1. AsInSeZn in R3m: HSE06+SOC 600 K thermoelectric power (TEP) without doping -473 μV/K, 900 K thermoelectric power (TEP) without doping -337 μV/K